Calculated properties

MgHf3N in Cmcm / r²SCAN / density of electronic states g(E) within roughly 0.4 eV on either side of the Fermi level 0.553 states/eV per atom
Sr2AuZn4Al3 in P-4m2, neutral Sr monovacancy (VSr), 40-atom cell / r²SCAN / density of electronic states g(E) within roughly 0.4 eV on either side of the Fermi level 0.388 states/eV per atom
SrLa4 in I4/mmm, Sr-site Y (YSr), 1 in 5 / HSEsol / density of electronic states g(E) within roughly 0.4 eV on either side of the Fermi level 1.210 states/eV per atom
Al4GaB7P12 in P3m1, far pair / GGA-PBEsol / density of electronic states g(E) within roughly 0.4 eV on either side of the Fermi level 0.052 states/eV per atom
ordered W0.5Mo0.5Ge2 in Cmmm, neutral Ge monovacancy (VGe) (next to 5 Ge, 3 Mo and 2 W), 36-atom cell / BLYP / density of electronic states g(E) within roughly 0.4 eV on either side of the Fermi level 0.368 states/eV per atom
BaHf3N4 in P63/mmc / rev-vdW-DF2 / density of electronic states g(E) within roughly 0.4 eV on either side of the Fermi level 0.270 states/eV per atom
YbAu2 in I4/mmm, Yb-site Ta (TaYb), 1 in 9 / r²SCAN-L / density of electronic states g(E) within roughly 0.4 eV on either side of the Fermi level 0.349 states/eV per atom
CaCuSn in P31m, neutral Ca monovacancy (VCa), 27-atom cell / optPBE-vdW / density of electronic states g(E) within roughly 0.4 eV on either side of the Fermi level 0.492 states/eV per atom
ordered Hf0.5Ti0.5NiCuGa in P-4m2, neutral Hf monovacancy (VHf), 32-atom cell / HSE / density of electronic states g(E) within roughly 0.4 eV on either side of the Fermi level 0.334 states/eV per atom
TaMo3S7Se in P3m1, S-site Br (BrS) (site 3 of 7), 1 in 28 / HSE06+D3(BJ) / density of electronic states g(E) within roughly 0.4 eV on either side of the Fermi level 0.088 states/eV per atom
WRh3 in P63/mmc, Rh-site Cr (CrRh), 1 in 18 / GGA-PBEsol / density of electronic states g(E) within roughly 0.4 eV on either side of the Fermi level 0.682 states/eV per atom
PtSTe in P21/m, neutral Pt monovacancy (VPt), 24-atom cell / GGA-PBEsol / density of electronic states g(E) within roughly 0.4 eV on either side of the Fermi level 0.355 states/eV per atom